compound & space group & system & functional & remark & result \\
\hline
gallium antimonide & F-43m, #216 & under a constant hydrostatic pressure of 4 GPa, in tension along [111], other stresses relaxed, stress and strain counted from the hydrostatic state & r2SCAN & - & volume change at 1% tensile strain 0.6 %; volume change at 2.5% tensile strain 1.4 %; volume change at 5% tensile strain 2.9 %; volume change at 7.5% tensile strain 4.5 %; volume change at 10% tensile strain 6.1 %; volume change at 12.5% tensile strain 7.8 % \\
theta-alumina & - & Ga atom occupying an Al lattice site neighboring an O vacancy defect, charge +1, spin 1/2, on the Al site with 4 O at a mean 1.77 Å and the O site with 3 Al at a mean 1.83 Å, about Cs symmetry, nucleus: Al with 5 O at 1.83 to 1.96 Å, 3.36 Å from the atom with the most spin, mean of 2 alike & PBEsol on HSE06 geometries & this charge is never the stable one; the isotropic part lacks core polarization & isotropic hyperfine parameter a for ²⁷Al 24.1 MHz; ²⁷Al anisotropic hyperfine constant b (A∥ = a + 2b) 3.71 MHz \\
β-Si3N4(0001) with 6.0 NH2 and 6.0 NH per nm² & - & Cl atom (in a molecule with no bond to the surface; bonded to Hf; one of 2 alike) of intact adsorbed HfCp2Cl2, coverage 0.67 per nm² & HSE06 ΔSCF on r2SCAN+rVV10 geometries & not checked against measurements & core-level Cl 2p3/2 binding-energy shift (relative to Cl bonded to Hf in gaseous HfCp2Cl2) -1.09 eV \\
reconstructed C54 TiSi2(001) slab with 15.3 F per nm² adsorbed & - & removal of one surface atom as SiF4(g), 1.57 nm² cell & RPBE//r2SCAN+rVV10 & not checked against measurements; a rebuilt layer, which a real surface needn't reach; an upper bound & removal energy of the most easily removed site found, with surface species providing any ligands -0.70 eV \\
InGaZnO4 (amorphous, quench rate = 3 K/ps) & - & In atom (bonded to 6 O; to 7 O without the defect; 2.60 Å from the defect) at interstitial H (charge +1; as a hydroxyl; nearest metals In at 2.6 Å, In at 2.6 Å, In at 2.6 Å, Zn at 2.7 Å and Zn at 3.0 Å) & HSE06 on r2SCAN geometries & such values missed their lab check, which had only other elements; a learned potential made the glass & nuclear quadrupole interaction constant C_Q(¹¹⁵In) -161 MHz \\
a-InGaO (In:Ga = 2:1) & - & O atom (bonded to 3 In and 1 Ga; to 2 In and 1 Ga without the defect; 3.46 Å from the defect) at an O vacancy (charge +2; the missing O was bonded to 4 In; nearest metals In at 2.3 Å, In at 2.4 Å, In at 2.5 Å, In at 2.8 Å and In at 3.0 Å) & HSE06 on r2SCAN geometries & such values missed their lab check; a learned potential made the glass; the sign means little, as η is near 1 & ¹⁷O QCC (C_Q) 3.22 MHz \\
diamond-cubic germanium & Fd-3m, #227 & As at a substitutional site neighboring P at a substitutional site, net spin 1 μB at charge +1 and 0 μB at charge 0, in a metastable form at charge 0 & r2SCAN & the pair isn't bound at some charges; this method missed its lab check & (+1/0) defect level above the top of the valence band 0.25 eV; (+1/0) defect level below the bottom of the conduction band 0.20 eV \\
titanium diboride & P6/mmm, #191 & (11-20) cleavage, AlB2-type structure, cut between atomic planes 1.51 Å apart, with Ti and B outermost on both sides & r2SCAN & - & rigid-body separation energy E_sep at a crack opening of 0.15 Å 0.311 J/m2; rigid-body separation energy E_sep at a crack opening of 0.3 Å 1.051 J/m2; rigid-body separation energy E_sep at a crack opening of 0.45 Å 2.006 J/m2; rigid-body separation energy E_sep at a crack opening of 0.55 Å 2.687 J/m2; rigid-body separation energy E_sep at a crack opening of 0.6 Å 3.030 J/m2; rigid-body separation energy E_sep at a crack opening of 0.8 Å 4.351 J/m2 \\
gas-phase proton-transfer reaction ReF6 + N2H4 → Re(NH2NH)F5 + HF & - & - & r2SCAN-D4//ωB97X-D3(BJ) & the same calculation in ωB97M-V missed its lab check on activation energies; strong spin-orbit coupling is left out & activation enthalpy at 298 K relative to the separated reactants on the doublet surface 0.4 kJ/mol \\
stepped Ru(10-15) with one top-plane Ru atom replaced by Ir & - & - & RPBE on rescaled rev-vdW-DF2 geometries & the same calculation in rev-vdW-DF2 missed its lab check on pure metals & Ir_Ru defect formation energy with chemical potentials from solid Ir and solid Ru -0.32 eV; E_seg (vs. equivalent site 3.9 Å deep, negative when this site is preferred) -0.12 eV \\
Cl adatom on the mixed Al/Co-terminated CoAl(110) surface & - & 1.5 Cl atoms/nm², most stable site & BEEF-vdW on rescaled rev-vdW-DF2 geometries & the same calculation in rev-vdW-DF2 missed its lab check on pure metals & adsorption energy of Cl referenced to gaseous HCl minus ½ H2, negative if exothermic -1.32 eV \\
Mo(PF3)3 adsorbed on Mo/Si-terminated tetragonal MoSi2(110) & - & - & rev-vdW-DF2 & this method missed its lab check; a ligand is bound by another atom than usual & ΔEf [Mo(s), HF(g), PH3(g), H2(g) reference] -7.48 eV \\
tetragonal strontium titanate & I4/mcm, #140 & Pt atom occupying a Ti lattice site, charge -1, spin 1/2, about C1 symmetry, nucleus: O with 1 Ti at 1.81 Å, 1 Pt at 2.17 Å and 3 Sr at 2.53 to 2.91 Å, 2.17 Å from the atom with the most spin & r2SCAN on HSE06 geometries & some of the distortion may be the host's own; in a test radical the isotropic part was over 25% off the all-electron value & Fermi contact hyperfine coupling a_iso of ¹⁷O -129 MHz; A_dip(¹⁷O) (A∥ = A_iso + 2A_dip) -16.4 MHz \\
wurtzite aluminum nitride & P63mc, #186 & Be atom occupying an Al lattice site neighboring a Ti atom occupying an Al lattice site, charge -1, spin 1/2, about Cs symmetry, nucleus: Al with 4 N at 1.85 to 1.92 Å, 3.07 Å from the atom with the most spin, mean of 2 alike & PBEsol on HSE06 geometries & the isotropic part lacks core polarization & isotropic hyperfine parameter a for ²⁷Al 4.62 MHz; ²⁷Al anisotropic hyperfine constant b (A∥ = a + 2b) 1.01 MHz \\
clean InP(111)A-(2×2) surface & - & neutral C atom on P's site, 1.80 nm² cell & HSE06-D3(BJ)//r2SCAN+rVV10 & r2SCAN+rVV10 missed its lab check; a carrier lies partly on the slab's underside; its electronic state is in doubt & E_seg, 6th → 2nd atomic layer (4-fold site), negative if favorable 0.13 eV; E_seg, 6th → 2nd atomic layer (3-fold site), negative if favorable -0.10 eV; segregation energy from the sixth to the fourth atomic layer, negative if favourable 0.12 eV \\
antiparallel (AP) GaSe-type AlS on HfS2, stacked AbC AccA from bottom to top & - & sites lettered from the bottom, anions in capitals, strained to a common lattice & r2SCAN+rVV10 & not checked against measurements & interlayer distance between facing atomic planes 3.136 Å; potential step ΔV (upper minus lower vacuum) 45.9 mV; interlayer shear phonon frequency with the layers treated as rigid 18.3 cm-1; rigid-layer compressional mode frequency 37.0 cm-1; interlayer electron transfer (bottom to top) -1.38 ×10¹² cm⁻² \\
bare monoclinic HfO2(-111) & - & reaction WCl5 → WCl4* + Cl* (dissociative adsorption), 1.31 nm² cell & ωB97M-V//r2SCAN+rVV10 & r2SCAN+rVV10 missed its lab check on barriers & surface reaction barrier from the adsorbed reactant, E_act 0.45 eV; transition-state energy relative to the separated reactants -3.54 eV; activation energy for the back reaction 0.63 eV \\
amorphous In-Ga oxide (In:Ga = 1:2) & - & Ga atom (with a share of the trapped electrons; neighbours O at 1.82, 1.88 and 1.90 Å; nearest metal In at 2.58 Å; 1.65 Å from the defect) at an O vacancy with one H 3.6 Å away (charge -1; as H on metal; the missing O was bonded to 1 In and 2 Ga; the metals nearest to the vacant site are In at 1.5 Å, Ga at 1.7 Å, In at 2.5 Å, Ga at 3.0 Å and Ga at 3.3 Å) & r2SCAN ΔSCF & not checked against measurements; a learned potential made the glass; metals trap two of the electrons, and in HSE06 such forms are almost never as stable as charge +1; without the cell's charged background, about 0.2 eV higher per unit of positive charge & gallium 2p core-level binding energy minus its mean value in the film without defects -0.85 eV \\
gas-phase abstraction Ir(Me-amd)(CO)2 + Cl → Ir(CH3NC(CH3)NCH2)(CO)2 + HCl & - & Me-amd: N,N'-dimethylacetamidinate & ωB97X-D3(BJ) & - & reaction entropy ΔSr (298 K, 1 bar) 7.4 J/(mol K); zero-point energy correction to the reaction enthalpy -14.0 kJ/mol \\
rock-salt MgO with 2 B on Mg sites and 2 N on O sites in a 16-formula-unit supercell & - & lowest arrangement found, stress-free, space group Cc & DD-PBE0 on r2SCAN+rVV10 geometries & not checked against measurements; the rock-salt cell is probably only metastable & computed bandgap 6.87 eV \\
clean (100) surface of CaO & - & reaction Ca* + CH3OH(g) → Ca(OCH3)* + H* (on O) at a top Ca atom (originally bonded to 5 O), 1.37 nm² cell & RPBE//r2SCAN+rVV10 & not checked against measurements & ΔE_uptake of the ligand -0.57 eV \\
4H-silicon carbide & P63mc, #186 & C antisite on the Si site neighboring a Cl atom occupying a C lattice site, on the hexagonal site of C and the quasi-cubic site of Si, net spin 0 μB at charge +1 and 1 μB at charge 0 & HISS & this method missed its lab check & (+1/0) defect level above the top of the valence band 3.00 eV; (+1/0) defect level below the bottom of the conduction band 0.68 eV \\
TaN & Fm-3m & free-standing 1.32 nm thick (100) film, 6 atomic layers, 300 K, current along [001] & RPBE on rescaled r2SCAN geometries & not checked against measurements & Sharvin conductance per unit width 16.7 G₀/nm; area-normalized ballistic conductance 0.970 ×10¹⁵ S/m²; ballistic G/A as a fraction of the bulk value 0.668; relative conductivity σ/σ_bulk (constant-τ approximation, same τ for both) 0.527 \\
ZnO (P63mc) with I on 1.39% of the O sites (5.9×10²⁰ cm⁻³) & - & periodic array of neutral dopants, at the undoped r2SCAN lattice, no spin-orbit coupling & TASK on r2SCAN geometries & the same calculation in HSE06 missed its lab check & rigid-band blue shift of the absorption edge of the undoped host at the same electron density 0.882 eV; m*e,opt of the undoped host in the RBA at matched carrier density 0.398 m0; unscreened plasma frequency ħω_p (rigid-band model of the undoped host, same electron density) 1.43 eV \\
gas-phase silylation Mo(CH2CHCH2)Cp(CO)2 + Si2Cl6 → Mo(SiCl3)Cp(CO)2 + SiCl3CH2CHCH2 & - & - & ωB97X-D3(BJ) & - & first reactant's reacting Mo–C bond length 2.20 Å; Mayer bond order (MBO) of the reactive Mo–C bond in the first reactant 1.98; Mo Hirshfeld charge (first reactant) 0.38 e; bond length r(Si–Si) for the reacting bond of reactant 2 2.31 Å; Mayer bond order (MBO) of the second reactant's reacting Si–Si bond 0.90; Hirshfeld charge of the reacting Si atom in the second reactant 0.24 e \\
amorphous SnO2 containing an H_i defect & - & Fermi level at the conduction band minimum, against ½H2 & r2SCAN & a learned potential made the glass; not checked against measurements & σ(E_f) over sites, q = +1 0.28 eV; intersite standard deviation of the energy of formation at charge -1 (hydride centres only at charge -1) 0.59 eV \\
rocksalt-structured GaN with 16.7% of its cation sites taken by Li and 16.7% by Ta & - & stress-free, one quasi-random Ga32Li8Ta8N48 cell & PBEsol & not checked against measurements & lattice constant a 4.274 Å \\
a-InGaO (In:Ga = 1:1) & - & O atom (neighbours In at 2.04 Å (which has 5 O), In at 2.05 Å (6 O), In at 2.16 Å (5 O)), defect-free, quenched sample 6, 1 eV broadening, energy scale calibrated to ZnO's measured peak & r2SCAN with half a core hole & such values missed their lab check; a learned potential made the glass & O K-edge absorption threshold (taken at a cross-section of 0.25 Mb) 531.37 eV; O K-edge XAS centroid (528–548 eV) 538.75 eV; oxygen K-edge absorption peak energy (1st of 4 peaks) 533.3 eV; energy position of oxygen K-edge XANES peak 2 of 4 534.8 eV; O K-edge absorption peak energy (3rd of 4 peaks) 540.2 eV; photon energy of the 4th of 4 absorption maxima at the oxygen K edge 546.8 eV \\
SiO2 on Si0.5Ge0.5(001) strained to the silicon lattice & - & Si dangling bond (backed by two Si and one Ge, a centre of the Pb family) near the interface, 0.9 Å into the Si0.5Ge0.5 from interface 1, total charge 0, reaction: Si• + NH3 → Si-NH2 + H & RPBE + transition-state theory with a kT/h prefactor & one path at one site in one model; the bonds that change differ from those named; the released atom ends up bonded, not free; may include a change elsewhere in the stack; the products have a lower arrangement; not checked against measurements & log10 of the ZPE-corrected reverse rate constant in s⁻¹ at 125 °C 8.5; log10 of the ZPE-corrected reverse rate constant in s⁻¹ at 400 °C 10.5 \\
tetragonal perovskite barium titanate & - & Pt interstitial defect & r2SCAN with HSE06 band edges & the perfect host is probably unstable at 0 K; a lower state may be missing; a further charge may be stable & max. stable charge state q 4 e; lowest stable charge state q 0.00 e \\
a-SiO2 (4.1 F/nm²) & - & etch step (*O)2SiF2 + FNO(g) → (*O)SiF3 + *ONO (FNO breaking the Si-O back bond; once the site has reacted with 1 HF), at the Si that starts bonded to F at 1.56, F at 1.57, O at 1.60 and O at 1.60 Å, whose 1.60 Å bond breaks, 1.45 nm² cell & r2SCAN+rVV10 & one patch of a glass that a learned potential made; one site of one small amorphous model; the surface is metastable, as it has a lower form; charges from the smooth valence density & total Bader charge of the gas-derived atoms in the adsorbed product state -0.42 e \\
reaction [Cu(C3H4N2)2(H2O)3]²⁺ ⇌ [Cu(C3H4N2)2(OH)(H2O)2]⁺ + H⁺ in aqueous solution & - & ligand, in any protonation state: imidazole & ωB97M-V/SMD//B3LYP-D4 with 12 explicit outer waters & this method missed its lab check; the method's mean absolute error on like measurements is 1.6 log units & −log Ka at 25 °C 7.4; ΔrG° at 25 °C 42.3 kJ/mol \\